Calculated properties

- A15 Nb₃Ga: DFT (r2SCAN) density of states within about 0.2 eV of the Fermi energy 1.417 states/eV per atom